With PBEsol, we obtain for HfTi2Os3Al6 in Imm2 a bulk modulus B of 183 GPa.

With HSE06, we obtain for Sn3TaC in Pm-3m a bulk modulus B of 103 GPa.

Calculations on Pd3Pt3Ag2 in C2/m with PBEsol yield a bulk modulus B of 211 GPa.

Calculations on AgYScAl in F-43m with LDA yield a bulk modulus B of 84 GPa.

Calculations on Sr3Ga2SnPb in Imm2 with PET-OMAD-S (machine-learned potential) yield a bulk modulus B of 34 GPa.

With PBEsol, we obtain for Ca3ZnO4 in Cmmm a bulk modulus B of 124 GPa.

Calculations on ordered Mg0.25Hg0.25Zn0.5Se in P3m1 with MACE-MPA-0+D3(BJ) (machine-learned potential) yield a bulk modulus B of 54 GPa.

Calculations on HfNb3Mo2N6 in P3m1 with PBEsol yield a bulk modulus B of 336 GPa.

Calculations on CdS in Cmc21 with PET-OMAD-S (machine-learned potential) yield a bulk modulus B of 60 GPa. As measured, CdS (wurtzite, P63mc) has a bulk modulus of 62 GPa (298 K).

Calculations on NbRu5Si4 in P4/mmm with PET-MAD-S 1.6 (machine-learned potential) yield a bulk modulus B of 223 GPa.

Calculations on ordered BaSe0.2S0.6Te0.2 in Cm with PET-MAD-S 1.6 (machine-learned potential) yield a bulk modulus B of 40 GPa.

Calculations on Zr3PtCu2Al3 in P-62m with PBEsol yield a bulk modulus B of 143 GPa.